Calculated properties

* SbAsO$_4$ in P2$_1$/m, #11: DFT-r2SCAN largest principal effective mass of holes 6.73 mₑ, splitting between the top two valence bands at the VBM 0.00 eV, minimum energy separation to the next conduction band for states near the CBM 0.00 eV, minimum energy spacing between the highest and second-highest valence bands near the band edge 0.00 eV
* 1T-GeI$_2$: r2SCAN+rVV10 largest principal effective mass of holes 1.24 mₑ, splitting between the top two valence bands at the VBM 1.06 eV, minimum energy separation to the next conduction band for states near the CBM 0.39 eV, minimum energy spacing between the highest and second-highest valence bands near the band edge 0.88 eV, average in-plane m$_e$* 0.25 mₑ